Simulation summary

In4Bi2SeS7 (Cm) was studied in r²SCAN (remark: doubtful: the cell and its end members may not have kept one structure), where its mixing enthalpy with respect to Imma In2BiS4 and Imma In2BiSe4 equals 1.421 meV per atom.